DFT-PBEsol gives SrBi (Cmcm) a lattice constant a of 4.804 Å, a lattice constant b of 12.56 Å, a lattice constant c of 4.744 Å, a density of 6.883 g/cm³, a mean distance to the nearest neighbour of 3.400 Å and a shortest distance from Sr to its first shell of neighbours of 3.400 Å.